crystal	symmetry	method	result
Ga	Cmcm	DFT (r2SCAN)	mean on-site force constant Φii of Ga 53 N/m
AlCrSnO6	P4_2nm, no. 102	r²SCAN+U	mean on-site force constant Φii of Al 249 N/m; mean on-site force constant Φii of Cr 383 N/m; mean on-site force constant Φii of Sn 387 N/m; mean on-site force constant Φii of O 238 N/m
Co8Ir	I4/mmm, no. 139	DFT (r2SCAN)	mean on-site force constant Φii of Co 151 N/m; mean on-site force constant Φii of Ir 226 N/m
BaInP	Pnma, no. 62	r²SCAN+rVV10	mean on-site force constant Φii of Ba 65 N/m; mean on-site force constant Φii of In 98 N/m; mean on-site force constant Φii of P 87 N/m
Sr3Ga3NbSi2O14	P321	DFT (r2SCAN)	mean on-site force constant Φii of Sr 109 N/m; mean on-site force constant Φii of Ga 365 N/m; mean on-site force constant Φii of Nb 464 N/m; mean on-site force constant Φii of Si 737 N/m; mean on-site force constant Φii of O 268 N/m
Ag3Mg2PtO6	C2/m	DFT (r2SCAN)	mean on-site force constant Φii of Ag 159 N/m; mean on-site force constant Φii of Mg 171 N/m; mean on-site force constant Φii of Pt 692 N/m; mean on-site force constant Φii of O 226 N/m
HfGe	Fm-3m, no. 225	DFT (r2SCAN)	mean on-site force constant Φii of Hf 164 N/m; mean on-site force constant Φii of Ge 180 N/m
caesium praseodymium sulfate (CsPr(SO4)2)	Pnna, no. 52	DFT (r2SCAN)	mean on-site force constant Φii of Cs 32 N/m; mean on-site force constant Φii of Pr 200 N/m; mean on-site force constant Φii of S 1228 N/m; mean on-site force constant Φii of O 356 N/m
pyrochlore holmium dititanate	-	DFT (r2SCAN)	mean on-site force constant Φii of Ho 197 N/m; mean on-site force constant Φii of Ti 290 N/m; mean on-site force constant Φii of O 200 N/m
U2O(PO4)2	Cmce	r²SCAN+U	mean on-site force constant Φii of U 344 N/m; mean on-site force constant Φii of P 986 N/m; mean on-site force constant Φii of O 301 N/m
C6H6LiNO4	P2_1/c, no. 14	r²SCAN+rVV10	mean on-site force constant Φii of Li 83 N/m; mean on-site force constant Φii of C 815 N/m; mean on-site force constant Φii of O 425 N/m; mean on-site force constant Φii of N 812 N/m; mean on-site force constant Φii of H 239 N/m
Na(C2H5O2N)(NO3)	Cc	DFT (r2SCAN)	mean on-site force constant Φii of Na 42 N/m; mean on-site force constant Φii of C 861 N/m; mean on-site force constant Φii of O 387 N/m; mean on-site force constant Φii of N 955 N/m; mean on-site force constant Φii of H 244 N/m
AgInSeS	Cc, no. 9	r²SCAN+rVV10	mean on-site force constant Φii of Ag 49 N/m; mean on-site force constant Φii of In 148 N/m; mean on-site force constant Φii of Se 122 N/m; mean on-site force constant Φii of S 131 N/m
SrMnGe2O6	C2/c, no. 15	r²SCAN+U	mean on-site force constant Φii of Sr 118 N/m; mean on-site force constant Φii of Mn 145 N/m; mean on-site force constant Φii of Ge 567 N/m; mean on-site force constant Φii of O 241 N/m
SrYCuTe2Se	Cmcm, no. 63	r²SCAN+rVV10	mean on-site force constant Φii of Sr 53 N/m; mean on-site force constant Φii of Y 109 N/m; mean on-site force constant Φii of Cu 46 N/m; mean on-site force constant Φii of Te 92 N/m; mean on-site force constant Φii of Se 100 N/m
Zn4OS3	P-43m, no. 215	DFT (r2SCAN)	mean on-site force constant Φii of Zn 119 N/m; mean on-site force constant Φii of O 148 N/m; mean on-site force constant Φii of S 165 N/m
BaSnSi3O9	P-6c2, no. 188	DFT (r2SCAN)	mean on-site force constant Φii of Ba 76 N/m; mean on-site force constant Φii of Sn 473 N/m; mean on-site force constant Φii of Si 751 N/m; mean on-site force constant Φii of O 336 N/m
GeB4O7	Pmn2_1, no. 31	DFT (r2SCAN)	mean on-site force constant Φii of Ge 148 N/m; mean on-site force constant Φii of B 504 N/m; mean on-site force constant Φii of O 420 N/m
alpha-Sr3(PO4)2	R-3m	DFT (r2SCAN)	mean on-site force constant Φii of Sr 108 N/m; mean on-site force constant Φii of P 1014 N/m; mean on-site force constant Φii of O 317 N/m
CaRhIn	Pnma, no. 62	DFT (r2SCAN)	mean on-site force constant Φii of Ca 62 N/m; mean on-site force constant Φii of Rh 85 N/m; mean on-site force constant Φii of In 106 N/m
GaCr3HfSe8	R3m, no. 160	DFT (r2SCAN)	mean on-site force constant Φii of Ga 132 N/m; mean on-site force constant Φii of Cr 159 N/m; mean on-site force constant Φii of Hf 196 N/m; mean on-site force constant Φii of Se 130 N/m
strontium chloride hydroxide (Sr(OH)Cl)	P6_3mc, no. 186	DFT (r2SCAN)	mean on-site force constant Φii of Sr 110 N/m; mean on-site force constant Φii of O 340 N/m; mean on-site force constant Φii of H 280 N/m; mean on-site force constant Φii of Cl 45 N/m
Ca3Al2P4	C2/c, no. 15	DFT (r2SCAN)	mean on-site force constant Φii of Ca 75 N/m; mean on-site force constant Φii of Al 164 N/m; mean on-site force constant Φii of P 138 N/m
Sr3Cu2Fe2O5Se2	I4/mmm, no. 139	DFT (r2SCAN)	mean on-site force constant Φii of Sr 101 N/m; mean on-site force constant Φii of Cu 40 N/m; mean on-site force constant Φii of Fe 246 N/m; mean on-site force constant Φii of O 150 N/m; mean on-site force constant Φii of Se 111 N/m